Compound; Case; Method; Force pulling the GeF back (at 155.4 fs) [eV/Å]; Force pulling the GeF back (at 191.36 fs) [eV/Å]
bare p(2×2) buckled-dimer (100) surface of germanium modified by adding 6.3 fluorine atoms per square nanometer; recoil ejection of GeF from the surface, 6.209 eV of recoil energy imparted along the outward normal to the entire GeF moiety, attached via 3 Ge–Ge bonds with its Ge lying 1.64 Å beneath the topmost atom, 1.28 nm² simulation cell, 0 K, single run; r2SCAN molecular dynamics; 0.51; 0.23